First-principles data

SbAs3 (R-3m, rhombohedral) / PBE / alloy formation energy referenced to the R-3m phases of antimony and arsenic: 9.859 meV per atom